We ran BLYP on the point defect Cu_Pd in CaPdRuGe2 (space group I-4m2, no. 119) (on 1 of 5 sublattice sites) and found that its DOS near E_F (about ±0.4 eV) is 0.465 states/eV per atom.